Mg$_3$RuPd$_2$In$_3$ (P$\bar{6}$2m, no. 189) by SOGGA => energy of formation -0.33 eV per atom
U$_2$Co$_3$Si (P6$_3$/mmc, no. 194), (10$\bar{1}$0) face, d$_{slab}$ = 8.7 Å by optPBE-vdW (remark: doubtful: it includes the strain energy of another functional's geometry) => surface energy 2.23 J/m²